Computed values

compound; case; method; remark; thermodynamic threshold (T = 0 K) [eV]
gas-phase EI fragmentation GeFBr₂ + e⁻ → [GeFBr]⁺ + Br + 2e⁻; -; B2GP-PLYP-D3(BJ)//ωB97X-D3(BJ); not checked against measurements; 11.65
gas-phase ion-pair formation e⁻ + Mo(NtBu)2Br → Mo(NtBu)Br⁻ + NtBu⁺ (rearranged) + e⁻; -; PBE0-D3(BJ)//ωB97X-D3(BJ); not checked against measurements; 9.17
gas-phase dissociative electron attachment e⁻ + W(O)Me → WO⁻ + CH3; -; r2SCAN-D4//ωB97X-D3(BJ); not checked against measurements; 1.83
F⁻ formation from gaseous PF₂Cl by electron-induced ion-pair dissociation, leaving PFCl⁺; -; ωB97M-V//ωB97X-D3(BJ); not checked against measurements; 10.60
the gas-phase dissociative electron attachment e⁻ + BCl2(OPh) → BCl2⁻ + OPh; -; PBE0-D3(BJ)//ωB97X-D3(BJ); not checked against measurements; 3.57
O⁻ + RhI₂⁺ (rearranged) ion-pair channel of gas-phase RhOI₂ under electron impact; -; ωB97M-V//ωB97X-D3(BJ); "not checked against measurements; unsure, as CCSD(T) disagrees"; 10.43
electron-attachment-induced fragmentation of vapor-phase RhBr(CO) into Rh(CO)⁻ and neutral Br; -; r2SCAN-D4//ωB97X-D3(BJ); not checked against measurements; 1.61
the gas-phase dissociative electron attachment e⁻ + SnF2Br2 → SnF2Br + Br⁻; -; B2GP-PLYP-D3(BJ)//ωB97X-D3(BJ); not checked against measurements; -0.24
the gas-phase dissociative ionization e⁻ + FeCpH → FeH + Cp⁺ + 2 e⁻; -; B2GP-PLYP-D3(BJ)//ωB97X-D3(BJ); "not checked against measurements; spin-contaminated"; 12.17
the gas-phase dissociative electron attachment e⁻ + RhF3 → RhF2 + F⁻; -; r2SCAN-D4//ωB97X-D3(BJ); not checked against measurements; -0.19
the gas-phase dissociative electron attachment e⁻ + Al(NCO)3 → Al(NCO)2 + NCO⁻; -; B2GP-PLYP-D3(BJ)//ωB97X-D3(BJ); not checked against measurements; 1.81
gas-phase reaction e + Ti(OH) → Ti⁺ + OH + 2e; -; r2SCAN-D4//ωB97X-D3(BJ); "not checked against measurements; a ground state's spin is unsure"; 11.25
gas-phase dissociative ionization e⁻ + tmeda → CH3NCH2CH2N(CH3)2⁺ (rearranged) + CH3 + 2 e⁻; parent molecule: tetramethylethylenediamine; r2SCAN-D4//ωB97X-D3(BJ); -; 7.87
gas-phase ion-pair formation e⁻ + V(O)Me3 → VMe3⁺ (rearranged) + O⁻ + e⁻; -; B2GP-PLYP-D3(BJ)//ωB97X-D3(BJ); not checked against measurements; 12.44
CF₃⁻ formation from B(CF₃)₃ by gas-phase DEA with loss of neutral B(CF₃)₂; -; ωB97M-V//ωB97X-D3(BJ); not checked against measurements; 2.61
electron-attachment-induced fragmentation of vapor-phase CF₃SH into CF₂SH⁻ and neutral F; parent molecule: trifluoromethanethiol; CCSD(T)//ωB97X-D3(BJ); not checked against measurements; 3.65